NH₃* dissociation to NH₂* + H* at the (100) surface of iridium by rev-vdW-DF2 (remark: this method missed its lab check) -> reaction barrier measured from the adsorbed reactant 1.06 eV, apparent activation barrier, referenced to the gas-phase reactant -0.32 eV
reaction Rh(C2H4)2(acac)* → Rh(C2H4)2* + acac* on Rh(111) precovered with 10.2 O per nm², 1.57 nm² cell, acac: acetylacetonate by rev-vdW-DF2 (remark: this method missed its lab check on clean surfaces' barriers; includes a transfer of charge that depends on the cell, and is probably overstated) -> reaction barrier measured from the adsorbed reactant 1.71 eV
the reaction Ru(acac)2(CO)2* → Ru(acac)(CO)2* + acac* on Ru(0001) precovered with 3.8 NH per nm², 1.59 nm² cell, acac: acetylacetonate by RPBE//rev-vdW-DF2 (remark: DFT didn't follow the whole path; the reactant is unbound in this method, so this means little) -> reaction barrier measured from the adsorbed reactant 0.75 eV
the reaction ScCp2Cl* → Sc(cyclo[CCHCHCHCH])CpCl* + H* on Al/Sc-terminated Al3Sc(111) precovered with 15.3 Al per nm², 2.03 nm² cell by RPBE//rev-vdW-DF2 (remark: the surface itself rearranges; the layer rearranges into a higher form than its reference, and a lower one may exist) -> reaction barrier measured from the adsorbed reactant 1.55 eV
SiH₃Cl* → SiH₂Cl* + H* on CoSi₂(111), Si-terminated, 6.3 CH₂CHCH₂ nm⁻² precoverage, 1.12 nm² of surface per periodic cell by optB88-vdW//rev-vdW-DF2 (remark: the same calculation in rev-vdW-DF2 missed its lab check on clean surfaces' barriers; the surface itself rearranges; the barrier may be too high, as the path starts above the reactants' lowest state; the layer rearranges into a higher form than its reference, and a lower one may exist; the search may have missed a lower arrangement of the layer; a lower path may have been missed; DFT didn't follow the whole path) -> reaction barrier measured from the adsorbed reactant 2.16 eV
decomposition of chemisorbed or physisorbed CH₂OH to surface-bound HCHO and H on Al/Ru-terminated RuAl(110) by RPBE//rev-vdW-DF2 -> reaction barrier measured from the adsorbed reactant 0.58 eV
chlorine loss from adsorbed Ti(CH₃)Cl₃ (Ti(CH₃)Cl₃* → Ti(CH₃)Cl₂* + Cl*) on the Si-terminated C54-TiSi₂(111) slab carrying 3.7 preadsorbed N(CH₃)₂/nm², 1.36 nm² of surface per periodic cell by r2SCAN+rVV10//rev-vdW-DF2 (remark: the same calculation in rev-vdW-DF2 missed its lab check on clean surfaces' barriers; the barrier may be far too high, as the path may not begin at the reactant's lowest pose; the saddle has no imaginary mode on a rigid slab; the surface itself rearranges; the layer rearranges into a higher form than its reference, and a lower one may exist) -> reaction barrier measured from the adsorbed reactant 1.32 eV, apparent activation barrier, referenced to the gas-phase reactant 0.73 eV
the reaction HI* → H* + I* on Al-terminated Al3Ta(110) precovered with 6.5 I per nm², 1.4 nm² cell by rev-vdW-DF2 (remark: this method missed its lab check on clean surfaces' barriers; the layer has a lower arrangement that the search missed) -> reaction barrier measured from the adsorbed reactant 0.67 eV, apparent activation barrier, referenced to the gas-phase reactant 0.40 eV
splitting of surface-bound SiFCH₃ into surface-bound CH₃ and SiF on the Si-terminated (210) face of HfSi (b shortest, a longest) by rev-vdW-DF2 (remark: this method missed its lab check) -> reaction barrier measured from the adsorbed reactant 1.35 eV
reaction Al(CH3CH(CH2)CH3)(dmap)* → Al(CH3CH(CH2)CH3)* + dmap* on Al-terminated Ni2Al3(10-11), dmap: 1-dimethylamino-2-propoxide by rev-vdW-DF2 (remark: this method missed its lab check; DFT didn't follow the whole path) -> reaction barrier measured from the adsorbed reactant 0.86 eV
dissociation of adsorbed Si₃H₈ into adsorbed SiH₃SiH₂SiH₂ and H on CH₂CHCH₂-precovered Co/Si-terminated CoSi(100) (3.4 CH₂CHCH₂/nm²), 1.17 nm² of surface per periodic cell by r2SCAN+rVV10//rev-vdW-DF2 (remark: the same calculation in rev-vdW-DF2 missed its lab check on clean surfaces' barriers; the layer rearranges into a higher form than its reference, and a lower one may exist; it may split as it lands; the slab's lower magnetic state isn't used) -> reaction barrier measured from the adsorbed reactant 0.07 eV
the reaction CoCl2* → CoCl* + Cl* on Al/Co-terminated CoAl(110) precovered with 6.6 CH3 per nm², 0.91 nm² cell by RPBE//rev-vdW-DF2 (remark: the layer rearranges into a higher form than its reference, and a lower one may exist) -> reaction barrier measured from the adsorbed reactant 0.72 eV
the reaction Cu(dmap)2* → Cu(CH3N(CH3)CH2CH(CH2)O)(dmap)* + H* on Al-terminated θ-CuAl2(001) precovered with 1.6 dmap per nm², 1.83 nm² cell, dmap: 1-dimethylamino-2-propoxide by r2SCAN+rVV10//rev-vdW-DF2 (remark: the same calculation in rev-vdW-DF2 missed its lab check on clean surfaces' barriers; the layer rearranges into a higher form than its reference, and a lower one may exist; the surface itself rearranges) -> reaction barrier measured from the adsorbed reactant 1.88 eV
the reaction Zr(CH3NCH2)(N(CH3)2)2(Cp)* → Zr(N(CH3)2)2(Cp)* + CH3NCH2* on Al-terminated D023-ZrAl3(110) by RPBE//rev-vdW-DF2 -> reaction barrier measured from the adsorbed reactant 0.88 eV
the reaction Si3H8* → SiH3SiH2* + SiH3* on Si-terminated tetragonal MoSi2(112) precovered with 5.6 I per nm², 1.24 nm² cell by optB88-vdW//rev-vdW-DF2 (remark: the same calculation in rev-vdW-DF2 missed its lab check on clean surfaces' barriers; the surface itself rearranges; the barrier may be far too high, as the path may not begin at the reactant's lowest pose; the layer rearranges into a higher form than its reference, and a lower one may exist; the search may have missed a lower arrangement of the layer; only an estimate, as no saddle converged) -> reaction barrier measured from the adsorbed reactant 2.64 eV
SiH(CH₃)₃* dissociation to Si(CH₃)₃* and H* on the Mo(110) surface at a Cp precoverage of 2.3 nm⁻², 1.75 nm² of surface per periodic cell by optB88-vdW//rev-vdW-DF2 (remark: the same calculation in rev-vdW-DF2 missed its lab check on clean surfaces' barriers; an adsorbed state may be short-lived) -> reaction barrier measured from the adsorbed reactant 0.12 eV
the reaction Ni(tmeda)Cl2* → NiCl2* + tmeda* on Ni/Si-terminated NiSi(111) precovered with 7.8 Ni per nm², 1.54 nm² cell, tmeda: tetramethylethylenediamine by rev-vdW-DF2 (remark: this method missed its lab check on clean surfaces' barriers; an adsorbed state may be short-lived; it may split as it lands; the path may rise further; only an estimate, as no saddle converged) -> reaction barrier measured from the adsorbed reactant 0.37 eV
reaction Al(CH3)2(Cp)* → Al(CH3)(Cp)* + CH3* on Al/Cu-terminated η2-CuAl(001) (axes b < c < a) by optB88-vdW//rev-vdW-DF2 (remark: the same calculation in rev-vdW-DF2 missed its lab check) -> reaction barrier measured from the adsorbed reactant 0.08 eV, apparent activation barrier, referenced to the gas-phase reactant -1.55 eV
Ni(CH₃N(CH₃)CH₂CHN(CH₃)CH₃)Cl₂(ads) → NiCl₂(ads) + CH₃N(CH₃)CH₂CHN(CH₃)CH₃(ads) on Ni(111) by r2SCAN+rVV10//rev-vdW-DF2 (remark: the same calculation in rev-vdW-DF2 missed its lab check; the barrier may be far too high, as the path may not begin at the reactant's lowest pose) -> reaction barrier measured from the adsorbed reactant 1.04 eV
elementary step CH₃NH* + * → CH₂NH* + H* on NiAl(100) with Al termination by r2SCAN+rVV10//rev-vdW-DF2 (remark: the same calculation in rev-vdW-DF2 missed its lab check; the barrier may be too low, as DFT didn't follow the whole path) -> reaction barrier measured from the adsorbed reactant 1.23 eV
dissociation of surface-bound cyclo[CH₂CH₂CH₂CH₂CH₂CH] into cyclo[CH₂CH₂CH₂CH₂CHCH]* and H* on Mo₅Si₃(110) terminated by Si by r2SCAN+rVV10//rev-vdW-DF2 (remark: the same calculation in rev-vdW-DF2 missed its lab check; the barrier may be too low, as DFT didn't follow the whole path) -> reaction barrier measured from the adsorbed reactant 1.16 eV
reaction SiH₃CH₃* → CH₃* + SiH₃* on Si-terminated TaSi₂(101̄2) precovered with 7.9 CH₃O per nm², 1.53 nm² of surface per periodic cell by r2SCAN+rVV10//rev-vdW-DF2 (remark: the same calculation in rev-vdW-DF2 missed its lab check on clean surfaces' barriers; the surface itself rearranges; the layer rearranges into a lower form than its reference; an adsorbed state may be short-lived; it may split as it lands; the layer has a lower arrangement that the search missed; the barrier may be too high, as the path starts above the reactants' lowest state; counts from the reactant's rearranged layer; the top may be too high, as its layer is in a higher form than the reactant's; the search may have missed a lower arrangement of the layer; may include a further rebuilding of the surface) -> reaction barrier measured from the adsorbed reactant 3.61 eV
reaction Ir(PF3)* → Ir* + PF3* on Si-terminated IrSi(011) (axes b < a < c) precovered with 10.2 P per nm², 1.57 nm² of surface per periodic cell by r2SCAN+rVV10//rev-vdW-DF2 (remark: the same calculation in rev-vdW-DF2 missed its lab check on clean surfaces' barriers) -> reaction barrier measured from the adsorbed reactant 1.96 eV, coverage-induced shift of the transition-state energy from its clean-surface value, both relative to the gas phase -0.45 eV
the reaction PH2* → PH* + H* on Cu(111) by optB88-vdW//rev-vdW-DF2 (remark: the same calculation in rev-vdW-DF2 missed its lab check) -> reaction barrier measured from the adsorbed reactant 0.62 eV
PtF₆* dissociation to PtF₅* + F* at the (111) surface of platinum by optB88-vdW//rev-vdW-DF2 (remark: the same calculation in rev-vdW-DF2 missed its lab check) -> reaction barrier measured from the adsorbed reactant 0.87 eV, apparent activation barrier, referenced to the gas-phase reactant -2.56 eV
reaction HfH(cyclo[CCHCHCHCH])Cp(NH)Cl* → HfH(cyclo[CCHCHCHCH])CpCl* + NH* on Hf/N-terminated HfN(100) by optB88-vdW//rev-vdW-DF2 (remark: the same calculation in rev-vdW-DF2 missed its lab check; the barrier may be too low, as DFT didn't follow the whole path) -> reaction barrier measured from the adsorbed reactant 2.07 eV
surface reaction CH₂CHCH₂(ads) → CH₂CHCH(ads) + H(ads) on IrAl(110) (Al/Ir termination, Al precoverage 3.9 nm⁻²), 1.02 nm² of surface per periodic cell by RPBE//rev-vdW-DF2 (remark: the barrier may be too high, as the path starts above the reactants' lowest state) -> reaction barrier measured from the adsorbed reactant 1.21 eV, activation barrier for the back reaction starting from separately adsorbed products 1.42 eV, coverage-induced shift of the transition-state energy from its clean-surface value, both relative to the gas phase -0.57 eV
reaction Pt(CH3)3(Cp)* → Pt(CH3)3* + (Cp)* on Si-terminated PtSi(011) (axes b < a < c) precovered with 5.7 Cl per nm², 1.58 nm² of surface per periodic cell by rev-vdW-DF2 (remark: this method missed its lab check on clean surfaces' barriers; the surface itself rearranges; the layer rearranges into a higher form than its reference, and a lower one may exist; DFT didn't follow the whole path) -> reaction barrier measured from the adsorbed reactant 1.09 eV, apparent activation barrier, referenced to the gas-phase reactant 0.66 eV
the reaction Ni(CH2CHCH2)(Cp)* → Ni(CH2CHCH)(Cp)* + H* on Si-terminated NiSi2(111) precovered with 7.8 Cl per nm², 1.15 nm² cell by rev-vdW-DF2 (remark: this method missed its lab check on clean surfaces' barriers; the surface itself rearranges; the layer rearranges into a higher form than its reference, and a lower one may exist) -> reaction barrier measured from the adsorbed reactant 2.24 eV, apparent activation barrier, referenced to the gas-phase reactant 1.57 eV
reaction Ta(N(CH3)2)5(NH)* → Ta(HN(CH3)2)(N(CH3)2)4N* on N-terminated ε-TaN(10-11) by r2SCAN+rVV10//rev-vdW-DF2 (remark: the same calculation in rev-vdW-DF2 missed its lab check; only an estimate, as no saddle converged) -> reaction barrier measured from the adsorbed reactant 1.33 eV
Si₂H₆* → SiH₃SiH₂* + H* on Ru/Si-terminated RuSi(110) (CsCl-type) with 13.4 O per nm² already adsorbed, 0.97 nm² of surface per periodic cell by RPBE//rev-vdW-DF2 (remark: the surface itself rearranges; it may split as it lands; the layer has a lower arrangement that the search missed; the saddle has no imaginary mode on a rigid slab; may include a further rebuilding of the surface; DFT didn't follow the whole path; the reactant is unbound in this method, so this means little) -> reaction barrier measured from the adsorbed reactant 0.60 eV